Calculated properties

Crystal & Symmetry & System & Theory & Remark & Result \\
\hline
MoN & P63/mmc & (10-10) surface, 9.9 Å film & DFT (PBE) & - & density of states within about 0.2 eV of the Fermi level 0.502 states/eV per atom \\
MoP$_2$ (molybdenum diphosphide) & C2/m & - & DFT (PBEsol) & - & density of states within about 0.2 eV of the Fermi level 0.243 states/eV per atom \\
gamma-TiCu & P4/nmm & (110) surface, 8.8 Å film & DFT (PBE) & - & density of states within about 0.2 eV of the Fermi level 0.837 states/eV per atom \\
CrGeTe$_2$ & P$\bar{3}$m1 & - & DFT (PBE) & - & density of states within about 0.2 eV of the Fermi level 0.360 states/eV per atom; mean Fermi velocity 4.914 10⁵ m/s; spin polarisation near the Fermi level 86.46 %; largest spin moment on one atom 3.606 μB \\
Zr2Ga & I4/mcm & (100) surface, 9.9 Å film & DFT (PBEsol) & - & density of states within about 0.2 eV of the Fermi level 1.018 states/eV per atom \\
Ce$_2$TeI$_2$ & R$\bar{3}$m & - & PBE+D3(BJ) & - & density of states within about 0.2 eV of the Fermi level 2.586 states/eV per atom; spin polarisation near the Fermi level 81.47 %; largest spin moment on one atom 1.030 μB \\
delta-AuSn & P6$_3$/mmc & - & DFT (PBEsol) & - & density of states within about 0.2 eV of the Fermi level 0.320 states/eV per atom; mean Fermi velocity 11.42 10⁵ m/s \\
SiSn & R-3m & - & DFT (PBEsol) & doubtful & density of states within about 0.2 eV of the Fermi level 0.245 states/eV per atom; mean Fermi velocity 4.702 10⁵ m/s \\